DFT results

Crystal; Symmetry; System; Theory; Remark; Result
YRu3AlSn; P-6m2; -; vdW-DF-C09; doubtful; DOS near EF (about ±0.2 eV) 1.248 states/eV per atom
GeSi8C; R3m; at the lattice parameters of SnSi8C; LDA; doubtful; DOS near EF (about ±0.2 eV) 0.059 states/eV per atom
AsS2; P6_3/mmc; -; HSE06+D3(BJ); -; DOS near EF (about ±0.2 eV) 0.448 states/eV per atom
UTi2; Fd-3m; -; LDA; -; DOS near EF (about ±0.2 eV) 2.175 states/eV per atom
MgZr2Mo; P4/mmm; -; WC; -; "DOS near EF (about ±0.2 eV) 0.963 states/eV per atom; ⟨vF⟩ 3.207 10⁵ m/s"
MgHgSe2; C2/m; -; r2SCAN; -; DOS near EF (about ±0.2 eV) 0.256 states/eV per atom
NbO2; Fm-3m; -; vdW-DF3-opt2; -; "DOS near EF (about ±0.2 eV) 1.205 states/eV per atom; ⟨vF⟩ 1.814 10⁵ m/s; relative energy E_rel (reference: I41/a structure) 205.2 meV atom⁻¹"
CoAu3; I4/mmm; -; r²SCAN-L; not the ground state; "DOS near EF (about ±0.2 eV) 0.496 states/eV per atom; ⟨vF⟩ 4.499 10⁵ m/s; degree of spin polarisation around EF -43.36 %; maximum local spin moment 1.935 μ_B"
Ta6V2Pt; Immm; -; r²SCAN+SOC; -; DOS near EF (about ±0.2 eV) 0.833 states/eV per atom
Yb2PdAuSb2; P-4m2; -; PBEsol; doubtful: the average over energy may be far from the value at the Fermi level itself, and can even change the other way; DOS near EF (about ±0.2 eV) 7.107 states/eV per atom
Sn2Cd3STe4; C2/m; on the lattice of Sn2Ge3STe4; PBEsol; -; DOS near EF (about ±0.2 eV) 0.237 states/eV per atom
MnFe2Al; F-43m; -; LDA (VWN); not the ground state; "DOS near EF (about ±0.2 eV) 1.076 states/eV per atom; ⟨vF⟩ 1.849 10⁵ m/s; degree of spin polarisation around EF -47.48 %; maximum local spin moment 2.577 μ_B"
Y2Zn2Cd; P4/mbm; -; r2SCAN; doubtful; DOS near EF (about ±0.2 eV) 0.733 states/eV per atom
hcp Ru; -; uniaxial strain ε = +1.5% along [11-20]; LDA; -; "DOS near EF (about ±0.2 eV) 0.775 states/eV per atom; ⟨vF⟩ 6.700 10⁵ m/s; E(ε) − E(0) 4.475 meV atom⁻¹; stress along the uniaxial loading direction (positive for tension) 7.954 GPa"
B3N2As; Fmm2; -; GFN1-xTB (tight binding); -; DOS near EF (about ±0.2 eV) 0.263 states/eV per atom
ZnRhTe; F-43m; +1.2% biaxial strain in the (110) plane; vdW-DF2; doubtful: the differences between the cells may be largely numerical noise or rounding; DOS near EF (about ±0.2 eV) 0.619 states/eV per atom
ZrPd8; I4/mmm; at p = 8 GPa; vdW-DF3-opt2; -; DOS near EF (about ±0.2 eV) 0.914 states/eV per atom
BaTiP2; R-3m; on the lattice of BaHfP2; HSE06; -; "DOS near EF (about ±0.2 eV) 0.123 states/eV per atom; GH 38.01 GPa; Hill-averaged Young's modulus 92.33 GPa; stiffness matrix element C11 96.38 GPa; stiffness matrix element C12 26.04 GPa; stiffness matrix element C13 30.30 GPa"
Hf3AlAs; Cmcm; -; LDA; -; DOS near EF (about ±0.2 eV) 0.658 states/eV per atom
Ti3Al; Pm-3n; -; HSE06; doubtful; DOS near EF (about ±0.2 eV) 1.086 states/eV per atom
Hf2InC MAX phase; -; -; AM05; -; DOS near EF (about ±0.2 eV) 0.249 states/eV per atom
Ti2Nb3MoC4; P3m1; -; HSE06; doubtful: the average over energy may be far from the value at the Fermi level itself, and can even change the other way; DOS near EF (about ±0.2 eV) 0.361 states/eV per atom
ZrRuIr2; P4/mmm; -; SCAN; -; "DOS near EF (about ±0.2 eV) 0.947 states/eV per atom; ⟨vF⟩ 4.608 10⁵ m/s"
Hf4AlC2As; P-6m2; -; r2SCAN; -; DOS near EF (about ±0.2 eV) 0.391 states/eV per atom
La2NiAgGe4; Amm2; -; r2SCAN; -; DOS near EF (about ±0.2 eV) 0.320 states/eV per atom
RhCo3Ag3Cu; P-4m2; -0.75% biaxial strain in the (110) plane; PBEsol; -; "DOS near EF (about ±0.2 eV) 1.100 states/eV per atom; degree of spin polarisation around EF -68.64 %; maximum local spin moment 1.771 μ_B; E(ε) − E(0) 1.370 meV atom⁻¹; average in-plane normal stress (+ tensile, − compressive) -2.111 GPa"
ScNi2; Fd-3m; uniaxial strain ε = +2% along [001]; HSE06; -; DOS near EF (about ±0.2 eV) 0.454 states/eV per atom
Sc4O3; I4/mmm; -; PBEsol; -; DOS near EF (about ±0.2 eV) 0.644 states/eV per atom
TiCr5Ga2; P-4m2; +3% [100] uniaxial strain, lateral dimensions fixed; MS-PBEl; -; DOS near EF (about ±0.2 eV) 0.681 states/eV per atom
AgTeS2; Pmn21; -1% biaxial strain in the (010) plane; HSE06; -; "DOS near EF (about ±0.2 eV) 0.113 states/eV per atom; E(ε) − E(0) 0.673 meV atom⁻¹; average in-plane normal stress (+ tensile, − compressive) -0.460 GPa"
Cu3AsS4; P-43m; -1.6% biaxial strain in the (001) plane; HSE06; -; DOS near EF (about ±0.2 eV) 0.092 states/eV per atom
TiCo2PtSi4; Pm; -; WC; -; DOS near EF (about ±0.2 eV) 0.483 states/eV per atom